Computed values

| crystal | space group | case | functional | remark | result |
|---|---|---|---|---|---|
| TaC | Fm-3m | freestanding 0.39 nm thick membrane with (111) surface orientation, made, 3 atomic layers, Ta-terminated on both sides, T = 300 K, transport along [10-1] | RPBE on rescaled r²SCAN geometries | not checked against measurements | ballistic-limit G/W 4.77 G₀/nm; ballistic conductance per unit area 0.949 ×10¹⁵ S/m²; area-normalized ballistic conductance relative to bulk 0.897; ratio of electrical conductivity to that of the bulk for a common constant relaxation time 0.322 |
| OsAl | Pm-3m | freestanding 2.33 nm thick membrane with (110) surface orientation, made, 11-atomic-layer film with current flowing along [001] at 300 K | PBEsol on rescaled r²SCAN geometries | not checked against measurements | width-normalised ballistic conductance for a chemical potential shift of -0.2 eV 35.3 G₀/nm; width-normalised ballistic conductance for a chemical potential shift of -0.1 eV 35.2 G₀/nm; width-normalised ballistic conductance for a chemical potential shift of +0.1 eV 33.5 G₀/nm; width-normalised ballistic conductance for a chemical potential shift of +0.2 eV 30.4 G₀/nm |
| Ir | Fm-3m | freestanding 3.11 nm thick membrane with (111) surface orientation, made, 14 atomic planes, ordered array of 7.8 N adatoms per nm² on the upper surface, at 300 K, current flow in the [10-1] direction | PBEsol + non-self-consistent spin-orbit coupling on rescaled r²SCAN geometries | not checked against measurements | ballistic-limit G/W 54.3 G₀/nm; ballistic conductance per unit area 1.36 ×10¹⁵ S/m²; area-normalized ballistic conductance relative to bulk 0.700; ratio of electrical conductivity to that of the bulk for a common constant relaxation time 0.505; ballistic conductance ratio G/G$_{clean}$ (same crystallographic direction) 0.802 |
| NbSi$_{2}$ | P6$_{2}$22 | freestanding 1.2 nm thick membrane with (10-10) surface orientation, made, [1-210] transport at 300 K, 17-atomic-layer slab with two Si-terminated surfaces, each cleaved 0.66 Å above the underlying Si layer | DFT-r2SCAN | not checked against measurements | ballistic-limit G/W 3.59 G₀/nm; ballistic conductance per unit area 0.231 ×10¹⁵ S/m²; area-normalized ballistic conductance relative to bulk 0.647; ratio of electrical conductivity to that of the bulk for a common constant relaxation time 0.317 |
| ZrSi$_{2}$ | Cmcm | freestanding 1.1 nm thick membrane with (001) surface orientation, made, 6-atomic-layer film with current flowing along [100] at 300 K | PBEsol on rescaled r²SCAN geometries | not checked against measurements | width-normalised ballistic conductance for a chemical potential shift of -0.2 eV 6.12 G₀/nm; width-normalised ballistic conductance for a chemical potential shift of -0.1 eV 5.86 G₀/nm; width-normalised ballistic conductance for a chemical potential shift of +0.1 eV 5.15 G₀/nm; width-normalised ballistic conductance for a chemical potential shift of +0.2 eV 4.27 G₀/nm |
| Ta$_{2}$Si | I4/mcm | freestanding 1.6 nm thick membrane with (110) surface orientation, made, 15 atomic planes, Ta termination top and bottom, bulk-truncated d$_{12}$(Ta–Si) = 0.75 Å, 300 K, I ∥ [001] | PBEsol + non-self-consistent spin-orbit coupling on rescaled r²SCAN geometries | not checked against measurements | width-normalised ballistic conductance for a chemical potential shift of -0.2 eV 9.76 G₀/nm; width-normalised ballistic conductance for a chemical potential shift of -0.1 eV 10.5 G₀/nm; width-normalised ballistic conductance for a chemical potential shift of +0.1 eV 9.46 G₀/nm; width-normalised ballistic conductance for a chemical potential shift of +0.2 eV 7.35 G₀/nm |
| MoP | P-6m2 | free-standing 3.02 nm thick (0001) film, 19 atomic layers, both faces Mo-terminated, with 5.5 H atoms/nm² adsorbed in an ordered layer on the top face, 300 K, current along [1-100] | DFT-r2SCAN | not checked against measurements | ballistic-limit G/W 21.2 G₀/nm; ballistic conductance per unit area 0.544 ×10¹⁵ S/m²; area-normalized ballistic conductance relative to bulk 0.917; ratio of electrical conductivity to that of the bulk for a common constant relaxation time 0.638; ballistic conductance ratio G/G$_{clean}$ (same crystallographic direction) 0.939 |
| MoSi$_{2}$ | I4/mmm | freestanding 2.94 nm thick membrane with (110) surface orientation, made, 13 atomic planes, ordered array of 5.6 F adatoms per nm² on the upper surface, at 300 K, current flow in the [1-10] direction | PBEsol on rescaled r²SCAN geometries | not checked against measurements | width-normalised ballistic conductance for a chemical potential shift of -0.2 eV 9.45 G₀/nm; width-normalised ballistic conductance for a chemical potential shift of -0.1 eV 7.41 G₀/nm; width-normalised ballistic conductance for a chemical potential shift of +0.1 eV 8.89 G₀/nm; width-normalised ballistic conductance for a chemical potential shift of +0.2 eV 8.63 G₀/nm |
| Al$_{3}$Hf | I4/mmm | freestanding 1.99 nm thick membrane with (001) surface orientation, made, Al3Ti-type (D022), 9 atomic planes, Al-terminated top and bottom, 300 K, transport direction [110] | RPBE on rescaled r²SCAN geometries | not checked against measurements | ballistic-limit G/W 10.9 G₀/nm; ballistic conductance per unit area 0.418 ×10¹⁵ S/m²; area-normalized ballistic conductance relative to bulk 0.920; ratio of electrical conductivity to that of the bulk for a common constant relaxation time 0.668 |
| Al$_{3}$Ir | P6$_{3}$/mmc | freestanding 0.83 nm thick membrane with (10-10) surface orientation, made, 7 atomic layers, Al-terminated on both sides, T = 300 K, transport along [1-210] | PBEsol + non-self-consistent spin-orbit coupling on rescaled r²SCAN geometries | not checked against measurements | ballistic-limit G/W 3.67 G₀/nm; ballistic conductance per unit area 0.342 ×10¹⁵ S/m²; area-normalized ballistic conductance relative to bulk 1.28; ratio of electrical conductivity to that of the bulk for a common constant relaxation time 1.46 |
| ScAl | Pm-3m | freestanding 1.91 nm thick membrane with (110) surface orientation, made, 8-atomic-layer film with current flowing along [001] at 300 K | RPBE on rescaled r²SCAN geometries | not checked against measurements | ballistic-limit G/W 9.89 G₀/nm; ballistic conductance per unit area 0.397 ×10¹⁵ S/m²; area-normalized ballistic conductance relative to bulk 1.05; ratio of electrical conductivity to that of the bulk for a common constant relaxation time 0.901 |
| PtAl | P2$_{1}$3 | freestanding 0.73 nm thick membrane with (100) surface orientation, made, 6 atomic planes, top and bottom Al/Pt-terminated and truncated 0.92 Å above the next Al/Pt plane, ordered N adatoms on the top face at a coverage of 4.2 nm⁻², 300 K, in-plane transport along the better-conducting <100> axis | DFT-r2SCAN | not checked against measurements; the adsorbed layer is unstable against desorbing as molecules | width-normalised ballistic conductance for a chemical potential shift of -0.2 eV 3.01 G₀/nm; width-normalised ballistic conductance for a chemical potential shift of -0.1 eV 2.97 G₀/nm; width-normalised ballistic conductance for a chemical potential shift of +0.1 eV 3.73 G₀/nm; width-normalised ballistic conductance for a chemical potential shift of +0.2 eV 2.97 G₀/nm |
| Au | Fm-3m | freestanding 5 nm thick membrane with (111) surface orientation, made, 21-atomic-layer film with current flowing along [1-21] at 300 K | DFT-r2SCAN | not checked against measurements | ballistic-limit G/W 53.4 G₀/nm; ballistic conductance per unit area 0.827 ×10¹⁵ S/m²; area-normalized ballistic conductance relative to bulk 0.956; ratio of electrical conductivity to that of the bulk for a common constant relaxation time 0.946 |
| NbP | I4$_{1}$md | freestanding 0.66 nm thick membrane with (112) surface orientation, made, 6 atomic layers thick, different top and bottom surfaces, ordered adsorption of F (3.4 atoms/nm²) on the Nb-terminated top only, conduction along [11-1] at 300 K | RPBE on rescaled r²SCAN geometries | not checked against measurements; functionals differ widely on its moments | width-normalised ballistic conductance for a chemical potential shift of -0.2 eV 1.92 G₀/nm; width-normalised ballistic conductance for a chemical potential shift of -0.1 eV 1.88 G₀/nm; width-normalised ballistic conductance for a chemical potential shift of +0.1 eV 2.47 G₀/nm; width-normalised ballistic conductance for a chemical potential shift of +0.2 eV 1.98 G₀/nm |
| Ni | Fm-3m | freestanding 0.69 nm thick membrane with (100) surface orientation, made, 4-atomic-layer film with current flowing along [011] at 300 K | r²SCAN on rescaled PBEsol geometries | not checked against measurements | ballistic-limit G/W 14.2 G₀/nm; ballistic conductance per unit area 1.58 ×10¹⁵ S/m²; area-normalized ballistic conductance relative to bulk 0.932; ratio of electrical conductivity to that of the bulk for a common constant relaxation time 0.918; percentage of ballistic conductance carried by majority-spin electrons 35 % |
| Os | P6$_{3}$/mmc | freestanding 1.08 nm thick membrane with (0001) surface orientation, made, 5 atomic planes, ordered array of 7.7 Cl adatoms per nm² on the upper surface, at 300 K, current flow in the [11-20] direction | RPBE on rescaled r²SCAN geometries | not checked against measurements; the adsorbed atoms are so close that they probably repel and overlap | width-normalised ballistic conductance for a chemical potential shift of -0.2 eV 14.3 G₀/nm; width-normalised ballistic conductance for a chemical potential shift of -0.1 eV 15.5 G₀/nm; width-normalised ballistic conductance for a chemical potential shift of +0.1 eV 16.2 G₀/nm; width-normalised ballistic conductance for a chemical potential shift of +0.2 eV 17.1 G₀/nm |